Q: What does r2SCAN+rVV10 give for La2In3Bi3 (Pmmm)?
A: The average interband ε2 from 800 to 2500 nm is 56.2, the ⟨σ_abs⟩/V over the 700–1350 nm band for a small sphere in H₂O is 3.03 μm² per μm³ and the ⟨σ_abs⟩/V over the 400–700 nm band for a small sphere in H₂O is 15.8 μm² per μm³.

Task: estimate the r2SCAN+rVV10 result for SrLa3Te4 (R-3m).
Answer: average interband ε2 from 800 to 2500 nm 11.7, ⟨σ_abs⟩/V over the 700–1350 nm band for a small sphere in H₂O 24.5 μm² per μm³ and ⟨σ_abs⟩/V over the 400–700 nm band for a small sphere in H₂O 12.7 μm² per μm³

Task: estimate the r2SCAN result for Sc3Ir2Cu (Cmmm).
Answer: average interband ε2 from 800 to 2500 nm 32.3, ⟨σ_abs⟩/V over the 700–1350 nm band for a small sphere in H₂O 5.6 μm² per μm³ and ⟨σ_abs⟩/V over the 400–700 nm band for a small sphere in H₂O 21.6 μm² per μm³

Task: estimate the r2SCAN result for Zr₃TlS (Pm3̄m).
Answer: average interband ε2 from 800 to 2500 nm 29.1, ⟨σ_abs⟩/V over the 700–1350 nm band for a small sphere in H₂O 5.8 μm² per μm³ and ⟨σ_abs⟩/V over the 400–700 nm band for a small sphere in H₂O 13.6 μm² per μm³

Q: What does r2SCAN+rVV10 give for Fe2Zn (I4/mmm)?
A: The average interband ε2 from 800 to 2500 nm is 15.4, the ⟨σ_abs⟩/V over the 700–1350 nm band for a small sphere in H₂O is 6.8 μm² per μm³ and the ⟨σ_abs⟩/V over the 400–700 nm band for a small sphere in H₂O is 18.8 μm² per μm³.

Q: What does r2SCAN give for Sc₃Bi₂Se (Fddd)?
A: The average interband ε2 from 800 to 2500 nm is 11.2, the ⟨σ_abs⟩/V over the 700–1350 nm band for a small sphere in H₂O is 6.5 μm² per μm³ and the ⟨σ_abs⟩/V over the 400–700 nm band for a small sphere in H₂O is 13.4 μm² per μm³.

Task: estimate the r2SCAN result for HfNi₁₂Zn₃ (P4/mmm).
Answer: average interband ε2 from 800 to 2500 nm 54.6, ⟨σ_abs⟩/V over the 700–1350 nm band for a small sphere in H₂O 3.4 μm² per μm³ and ⟨σ_abs⟩/V over the 400–700 nm band for a small sphere in H₂O 16.1 μm² per μm³

Task: estimate the r2SCAN result for Ta₄MoC₄ (I4/m).
Answer: average interband ε2 from 800 to 2500 nm 39.8, ⟨σ_abs⟩/V over the 700–1350 nm band for a small sphere in H₂O 4.3 μm² per μm³ and ⟨σ_abs⟩/V over the 400–700 nm band for a small sphere in H₂O 12.9 μm² per μm³

Task: estimate the r2SCAN+rVV10 result for InSb₂Te₄ (R3̄m).
Answer: average interband ε2 from 800 to 2500 nm 31.6, ⟨σ_abs⟩/V over the 700–1350 nm band for a small sphere in H₂O 2.58 μm² per μm³ and ⟨σ_abs⟩/V over the 400–700 nm band for a small sphere in H₂O 8.1 μm² per μm³

Task: estimate the r2SCAN result for MoNi₈ (I4/mmm).
Answer: average interband ε2 from 800 to 2500 nm 70.9, ⟨σ_abs⟩/V over the 700–1350 nm band for a small sphere in H₂O 2.4 μm² per μm³ and ⟨σ_abs⟩/V over the 400–700 nm band for a small sphere in H₂O 9.7 μm² per μm³

Task: estimate the r2SCAN result for ZrNbC₂ (I4₁/amd).
Answer: average interband ε2 from 800 to 2500 nm 20.2, ⟨σ_abs⟩/V over the 700–1350 nm band for a small sphere in H₂O 12.2 μm² per μm³ and ⟨σ_abs⟩/V over the 400–700 nm band for a small sphere in H₂O 11.3 μm² per μm³

Q: What does r2SCAN give for Sc₃Fe₇B₂ (R3̄m)?
A: The average interband ε2 from 800 to 2500 nm is 42.6, the ⟨σ_abs⟩/V over the 700–1350 nm band for a small sphere in H₂O is 4.25 μm² per μm³ and the ⟨σ_abs⟩/V over the 400–700 nm band for a small sphere in H₂O is 15.4 μm² per μm³.

Task: estimate the r2SCAN result for LaCoSiN (P4/nmm).
Answer: average interband ε2 from 800 to 2500 nm 13.0, ⟨σ_abs⟩/V over the 700–1350 nm band for a small sphere in H₂O 10.5 μm² per μm³ and ⟨σ_abs⟩/V over the 400–700 nm band for a small sphere in H₂O 19.7 μm² per μm³

Task: estimate the r2SCAN+rVV10 result for LiSr3Sn (Cmcm).
Answer: average interband ε2 from 800 to 2500 nm 19.4, ⟨σ_abs⟩/V over the 700–1350 nm band for a small sphere in H₂O 8.3 μm² per μm³ and ⟨σ_abs⟩/V over the 400–700 nm band for a small sphere in H₂O 26.6 μm² per μm³

Q: What does r2SCAN give for CuV₂Te₄ (Pm)?
A: The average interband ε2 from 800 to 2500 nm is 11.8, the ⟨σ_abs⟩/V over the 700–1350 nm band for a small sphere in H₂O is 6.5 μm² per μm³ and the ⟨σ_abs⟩/V over the 400–700 nm band for a small sphere in H₂O is 13.0 μm² per μm³.

Task: estimate the r2SCAN result for Ti₃SnC₂ MAX phase (P6₃/mmc).
Answer: average interband ε2 from 800 to 2500 nm 29.9, ⟨σ_abs⟩/V over the 700–1350 nm band for a small sphere in H₂O 5.4 μm² per μm³ and ⟨σ_abs⟩/V over the 400–700 nm band for a small sphere in H₂O 12.4 μm² per μm³

Task: estimate the r2SCAN result for Zr₅Si₃N (P6₃/mcm).
Answer: average interband ε2 from 800 to 2500 nm 26.0, ⟨σ_abs⟩/V over the 700–1350 nm band for a small sphere in H₂O 5.5 μm² per μm³ and ⟨σ_abs⟩/V over the 400–700 nm band for a small sphere in H₂O 11.6 μm² per μm³

Q: What does r2SCAN give for Sc₂BiSe (R3̄m)?
A: The average interband ε2 from 800 to 2500 nm is 13.6, the ⟨σ_abs⟩/V over the 700–1350 nm band for a small sphere in H₂O is 8.8 μm² per μm³ and the ⟨σ_abs⟩/V over the 400–700 nm band for a small sphere in H₂O is 15.4 μm² per μm³.